Simulation summary

SrCu2Te2 (space group P-3m1, No. 164) by r2SCAN+rVV10 → electron mass (in the ab plane) 0.29 m_e, electron mass (along c) 3.5 m_e